Calculated properties

crystal; space group; system; method; remark; result; measured
(001) Co3PdNi surface; Cmcm; 8.1 Å thin film; r2SCAN; -; work function 4.82 eV; -
B6N3P2As; P3m1; neutral P antisite on the B site (site 5 of 6), 48-atom supercell; r2SCAN; -; largest shift of a host atom 0.193 Å; -
(10-10) Sr2LaAg6 surface; P6/mmm; 14.2 Å thin film; PBEsol; -; surface energy 0.83 J/m²; -
CrIrNi; P2_1/m; -; PET-OMat-S (machine-learned potential); -; bulk modulus 246 GPa; -
CaAl2Te4; -; film, in (100) orientation,, approximately 12 Å thick, indexed in the unit cell of the ordered structure; PBEsol; -; ionization potential 5.56 eV; -
Zn5SSe3Te; R3m; -; PBEsol+D3(BJ); doubtful: it includes the strain energy of another functional's geometry; energy of formation -0.45 eV per atom; -
WMoS3Se; Pmc2_1; -; r2SCAN+D3(BJ)-ATM; -; calculated smallest direct gap 1.674 eV; -
SrHfO3; Ima2; -; SevenNet-l3i5 (machine-learned potential); -; energy of formation -3.25 eV per atom; SrHfO3 (Pnma): formation enthalpy = -426.26 kcal/mol (298 K)
(100) Mg2B surface; C2/m; 10.8 Å thin film; HSE12s; -; calculated band gap 0.00 eV; -
Zn5TeS2Se2; P1; -; optB88-vdW; doubtful: it includes the strain energy of another functional's geometry; energy of mixing from Zn5S3Se2 and Zn5Te3Se2 in the C2 structure 13.41 meV/atom; -
trigonal BaSi2; P-3m1; neutral interstitial K, silicon-rich, 54 atoms/cell; PBEsol; doubtful: the cells may differ in a second way, such as a distortion that only some of them made, so their differences needn't come from the stated change; defect formation energy 2.75 eV; -
(010) Cd4HgS4Se surface; Imm2; 8.3 Å thin film; r2SCAN; -; surface energy 0.38 J/m²; -
AlSeAt; C2/m; neutral Al-on-Se antisite, 36-atom cell; rVV10; -; "net spin moment of the cell 1 μB; largest spin moment on one atom 0.154 μB"; -
RuCo2PtAl4; -; film, in (11-20) orientation,, ~8 Å thick ({110} of the parent cubic lattice), outermost Al replaced by Ge; GAM; -; density of states within about 0.2 eV of the Fermi level 0.560 states/eV per atom; -
Mn3Cu3Se8; R-3m; neutral Cu vacancy (6-fold site), 28-atom cell; PBEsol; -; "density of states within about 0.4 eV of the Fermi level 0.584 states/eV per atom; spin polarisation near the Fermi level 0.88 %; net spin moment of the cell 15.12 μB; largest spin moment on one atom 2.655 μB"; -
Pd3In7; Im-3m; Ga-on-Pd substitution, substitution level 1/12; HSE06; doubtful; substitution energy 2.06 eV; -
SrV3O8; C2/m; -; HISS; -; net moment 0.08 μB per atom; -
Pd5Te; C2/m; -; PBEsol; -; bulk modulus 178 GPa; -
HfNb2Ge; -; film, in (001) orientation,, film thickness ~8 Å, plane indexed on the ordered lattice, V replacing the outermost Nb atoms; vdW-DF-C09; -; work function 3.86 eV; -
(110) Fe3CoPt4 surface; P4/mmm; 3.8 Å thin film; WC; -; work function 4.83 eV; -
Nb4Co5Sb5; I-4; Zr substituting for Nb, 1 in 8; PBEsol; -; "lattice constant a 9.249 Å; lattice constant c 5.901 Å; mean distance from the doped site to its 4 nearest neighbours 2.567 Å; change in volume per atom 0.968 %"; -
Hf2S; P6_3/mmc; -; r2SCAN+SOC; -; density of states within about 0.4 eV of the Fermi level 0.457 states/eV per atom; -
ordered GaP0.375As0.625; Cm; neutral P antisite on the As site (site 2 of 5), 32-atom supercell, elemental reference states; PBEsol; -; defect formation energy -0.19 eV; -
Ti4InGeC2; P-6m2; neutral In vacancy, 32-atom cell; r2SCAN; -; density of states within about 0.4 eV of the Fermi level 0.489 states/eV per atom; -
Sn2HfSiO6; R3; sheet, 4 layers; rMS-RPBEl; doubtful; ionization potential 4.36 eV; -
Gd2NCl3; Pbcn; neutral Cl vacancy (4-fold site), 24-atom supercell; PBEsol; -; "mean outward shift of the defect site's first shell of neighbours 0.037 Å; largest shift of a host atom 0.450 Å"; -
Fe14CoNi; I4/mmm; -; SevenNet-0 (machine-learned potential); -; volume 11.5 Å³ per atom; -
γ-H4NBr; -; nanosheet, 1 monolayer; r2SCAN+D3(BJ); -; electron affinity 1.89 eV; -
chalcopyrite CdSnAs2; -; Te-on-Sn substitution, substitution level 1/8; HSE06; -; calculated gap between filled and empty levels 0.000 eV; -
infinite-layer SrCuO2; -; Y-on-Sr substitution, substitution level 1/8; r2SCAN+SOC; -; density of states within about 0.4 eV of the Fermi level 0.168 states/eV per atom; -
Ti2W2C3; R3m; neutral C vacancy (next to 6 W), 28-atom supercell, elemental reference states; r2SCAN+D3(BJ)-ATM+SOC; -; defect formation energy -0.87 eV; -
In3Ga3STe5; -; neutral Ga vacancy (next to 1 In and 3 Te) in a sheet, 60-atom cell; LDA; doubtful; ionization potential 5.23 eV; -